Computed values

1. hexagonal lanthanum oxide in P-3m1, nitrogen replacing oxygen (N_O), spin-polarized, total moment 1 μB at charge state +6 and 0 μB at charge state +5, not the lowest-energy structure but a metastable one at charge state +5: HISS (remark: it has rearranged away from the named sites; one charge is never the lowest (negative U); an unsure charge correction) mass-weighted displacement ΔQ between the charge states (+6/+5) 3.27 amu^½ Å, largest displacement of an atom between the charge states (+6/+5) 0.16 Å
2. hydroxylated α-Al2O3(0001), with 15.3 bridging OH per nm², reaction O-H* + GeCl4 → O-GeCl3* + HCl (first ligand exchange), 1.37 nm² cell: r2SCAN+rVV10 change in the cell's outward dipole (after the step, with any gaseous product gone, from the surface before the step) -0.41 e Å
3. elementary step MoOCl4* → MoOCl3* + Cl* on the Si termination of Mo3Si(110) at 17.7 nm⁻² Mo precoverage, in-plane cell area 1.35 nm²: harmonic transition-state theory on optB88-vdW//rev-vdW-DF2 (remark: the same calculation in rev-vdW-DF2 missed its lab check on clean surfaces' barriers; may be too fast, as any rise to the separated fragments isn't counted) log10 of the reaction probability per collision from the gas (300 °C) 0.0
4. (-111) facet of monoclinic HfO2 hydroxylated to 2.3 terminal and 2.3 bridging OH sites per nm², band of the symmetric Mo-O stretch of O bonded to Hf and Mo (one mode per cell) at the reacting site before the step O-MoO2Cl* + H2O → O-MoO2(OH)* + HCl (earlier: MoO2Cl2 binds at O-H and loses Cl as HCl), in-plane cell area of 1.3 nm²: PBEsol (remark: such values missed their lab check in r2SCAN+rVV10) harmonic wavenumber 863 cm-1
5. non-crystalline In–Ga–Zn oxide with [In]:[Ga]:[Zn] = 5:1:6, O atom (bonded to 2 In and 2 Zn; 2.85 Å from the defect) at an O vacancy holding two H (charge 0; as two H on metals; the missing O was bonded to 1 In and 2 Zn; nearest metals Zn at 1.9 Å, In at 2.1 Å, Zn at 2.1 Å, Zn at 2.8 Å and Zn at 3.0 Å): r2SCAN (remark: not checked against measurements; a learned potential made the glass; includes a lasting rearrangement of the glass; with the core hole its sign may differ) initial-state O 1s binding-energy shift (relative to its element's mean in the defect-free film) 0.04 eV, initial-state O 1s binding-energy shift (relative to the same atom without the defect) -0.01 eV
6. gaseous MoClBr2, name: dibromochloromolybdenum: binary-encounter-Bethe (BEB) theory on G0W0 levels//ωB97X-D3(BJ) (remark: not checked against measurements) electron-impact ionization rate coefficient (Maxwellian electrons, kT = 2 eV) 5.5e-16 m³/s, electron-impact ionization rate coefficient (Maxwellian electrons, kT = 3 eV) 4.5e-15 m³/s, electron-impact ionization rate coefficient (Maxwellian electrons, kT = 5 eV) 2.8e-14 m³/s, electron-impact ionization rate coefficient (Maxwellian electrons, kT = 10 eV) 1.4e-13 m³/s
7. α-cristobalite SiO2(101) slab bearing 4.9 single silanols (≡Si-OH) per square nanometer of surface, band of the bend of OH bonded to Si (the highest in wavenumber of 4 such; one mode per cell) at the reacting site after the step O-H* + Si(nPr)(OMe)3 → O-Si(nPr)(OMe)2* + MeOH, in-plane cell area of 1.6 nm²: r2SCAN+rVV10 (remark: not checked against measurements; the product may have lower forms) infrared intensity (per cell, field normal to the surface) 7.9 km/mol
8. a-In-Zn-O (cation ratio In:Zn = 5:1), O atom (bonded to 2 In and 1 Zn; to 3 In and 1 Zn without the defect; 3.96 Å from the defect) at an O vacancy (charge +2; the missing O was bonded to 2 In and 1 Zn; nearest metals Zn at 2.3 Å, In at 2.5 Å, In at 2.9 Å, Zn at 3.2 Å and In at 3.2 Å): HSE06 on r2SCAN geometries (remark: such values missed their lab check; a learned potential made the glass) quadrupole coupling C_Q of ¹⁷O -4.19 MHz
9. clean GaAs(110), C atom (bonded to O, and to Ga of the surface) of intact adsorbed CO, surface concentration Γ = 0.74 nm⁻²: r2SCAN ΔSCF on r2SCAN+rVV10 geometries (remark: not checked against measurements; less sure, as electrons probably drifted into a level that the hole pulls down) core-level C 1s binding-energy shift (relative to C bonded to O in gaseous CO) -4.11 eV, final-state (screening) part of the C 1s shift (relative to C bonded to O in gaseous CO) -5.67 eV
10. [VO(C2H3O2)(H2O)4]⁺(aq), distorted octahedral, doublet, ligand bound by 1 carboxyl O; ligand, in any protonation state: acetate: ωB97M-V/SMD//B3LYP-D4 with no outer waters Wiberg bond order from V to the ligand's carboxyl O 0.47, Wiberg bond order from V to oxo 2.12, lowest Wiberg bond order from V to water 0.15, highest Wiberg bond order from V to water 0.38
11. polar orthorhombic (Pca21) HfO2 with Ca on 3.12% of the cation sites and W on 3.12% of the cation sites, zero pressure, single Hf30CaWO64 SQS realization, uniform (no nucleation or domain walls) switching through the tetragonal phase: r2SCAN+rVV10 mean travel of the anions relative to the cations 0.569 Å, effective charge of an anion over its travel -1.95 e
12. Ti in P63/mmc, free-standing 1.07 nm diameter [0001] nanowire, 24 atoms per repeat, 300 K, current along the wire: RPBE on rescaled r2SCAN geometries (remark: not checked against measurements; functionals differ widely on its moments) ballistic conductance (Fermi level shifted by -0.2 eV) 9.99 G₀, ballistic conductance (Fermi level shifted by -0.1 eV) 8.15 G₀, ballistic conductance (Fermi level shifted by +0.1 eV) 5.50 G₀, ballistic conductance (Fermi level shifted by +0.2 eV) 9.76 G₀
13. wurtzite ZnO with Mn on 33.3% of the cation sites, stress-free, one quasi-random Zn32Mn16O48 cell: HSE06 (remark: not checked against measurements; an electronic state is unsure) lattice constant a 3.300 Å, lattice constant c 5.276 Å
14. a-In-Zn-O (cation ratio In:Zn = 1:3), Zn atom (bonded to 4 O; 2.73 Å from the defect) at an O vacancy holding one H (charge -1; as H on metal; the missing O was bonded to 2 In and 1 Zn; nearest metals Zn at 1.9 Å, In at 2.1 Å, In at 2.2 Å, Zn at 2.6 Å and Zn at 2.9 Å): HSE06 on r2SCAN geometries (remark: such values missed their lab check; a learned potential made the glass; it may ionize in a larger cell; metals trap two of the electrons, and in HSE06 such forms are almost never as stable as charge +1) quadrupole coupling C_Q of ⁶⁷Zn -24.8 MHz
15. silicon in Fd-3m, Be interstitial at the 30° Shockley partial dislocation, Burgers vector 1/6⟨112⟩, line along ⟨110⟩, glide plane (111), core structure: glide set, with its core atoms paired along the line, one defect per 15.4 Å of line: r2SCAN (remark: not checked against measurements) transition level above the bulk valence band (+2/+1, in the bulk) 0.14 eV, transition level above the bulk valence band (+1/0, in the bulk) 0.55 eV
16. a-In-Ga-O (cation ratio In:Ga = 1:2), H atom (of a hydroxyl; nearest O at 0.994 and 1.68 Å; its O has Ga at 1.86 Å (which has 4 O), Ga at 1.88 Å (5 O)) at interstitial H (charge +1; as a hydroxyl; nearest metals Ga at 2.5 Å, Ga at 2.6 Å, Ga at 2.8 Å, Ga at 2.9 Å and In at 3.1 Å): HSE06 on r2SCAN geometries (remark: such values missed their lab check, which had only other elements; a learned potential made the glass; includes a lasting rearrangement of the glass) quadrupole coupling C_Q of ²H 0.205 MHz, field-gradient asymmetry η 0.08
17. (111) face of bare iridium, ordered monolayer of the alkyne C20H38 (R-C≡CH → RCC* + ½ H2, R = octadecyl), molecules packed at 5.24 per nm², 1 to a cell: BEEF-vdW on rev-vdW-DF2 geometries (remark: not checked against measurements; a thicker slab probably binds a little more strongly) reaction energy per molecule (from the uncoated surface and the gas, negative if favourable) -2.38 eV
18. hydrogen interstitial (H_i) in a-In-Al-Zn-O with In:Al:Zn = 3:1:2, 154-atom cell, configuration 3, Fermi energy at the conduction band edge, ½H2 reference: HSE06 (remark: a learned potential made the glass; the activation energy is too high, to judge by measurements on In-Ga-Zn oxides) lowest formation energy plus long-range migration barrier (charge +1) 0.28 eV
19. reaction Si3H8* + F* → SiH3SiH2SiH2* + HF* on Si-terminated PtSi(011) (axes b < a < c) precovered with 5.1 F per nm², in-plane cell area 1.58 nm²: RPBE//rev-vdW-DF2 (remark: it may split as it lands; the surface itself rearranges) activation barrier from the separately adsorbed reactants 2.12 eV
20. O diffusion along the coincidence interface of Cu(111) with C-terminated 3C-SiC(-1-1-1), 13:9 coincidence cell, rotation angle 13.9°, SiC strained by -1.4% and -1.4%: r2SCAN (remark: this method missed its lab check; an idealized interface) activation energy including any defect formation (along [-101]) 1.49 eV, activation energy including any defect formation (along [1-21]) 1.49 eV, activation energy in the easiest direction minus the bulk's 0.90 eV, activation energy in the easiest direction minus the bulk's, plus the segregation energy -0.13 eV
21. oxidation of the Ge–Ge bond in the germanium cluster model Ge(GeH3)(OH)F–GeH3 by HO2⁻ in aqueous solution, 3 more waters included explicitly, 1 mol dm⁻³ etchant, oxidation proceeds stepwise: ωB97M-V/SMD//B3LYP-D4 (remark: this method missed its lab check; probably too high, as this functional overestimates saddles with a long O-O bond; ωB97M-V's barriers for Ge and SiGe are far above those from measured etch rates) Gibbs energy barrier at 25 °C (largest rise from the reactants or any minimum reached first) 75.3 kJ/mol, log10 of the Eyring rate per bond in s⁻¹ (25 °C, 1 mol/L of etchant) -0.4, log10 of the second-order Eyring rate constant per bond in L mol⁻¹ s⁻¹ (25 °C, dilute limit) 2.1
22. clean (111) surface of palladium, C atom (bonded to 3 H and C; one of 2 alike) of intact adsorbed iPrOH, surface concentration Γ = 0.95 nm⁻²: PBEsol ΔSCF on r2SCAN+rVV10 geometries (remark: not checked against measurements) core-level C 1s binding-energy shift (relative to C bonded to 3 H and C in gaseous iPrOH, a mean over 2 such atoms, after adding the adsorbate-free surface's work function) -1.11 eV
23. GeH3CH2CH3 + Zn(C2H5)2 → GeH2(CH2CH3)2 + ZnH(C2H5) ligand-exchange transition state in the gas phase, along the singlet reaction coordinate: ωB97X-D3(BJ) Zn-H distance (forming bond) 1.65 Å, Zn-H Mayer bond order (forming bond) 0.61
24. O dangling bond (backed by one Si) with added F near the interface of SiO2 on Si(001) (model 2), 3.8 angstroms inside the SiO2 (amorphous) from interface 2: r2SCAN (remark: one site in one model; one charge is only metastable; a lower structure may be missing; the passivant doesn't stay bonded at the defect; the defect moves or rebonds away from this site; a nearby site is lower; a lower state of another sort isn't counted; its depth differs with its charge; the same calculation in HSE06 missed its lab check) transition level above valence band of Si (0/-1) -1.71 eV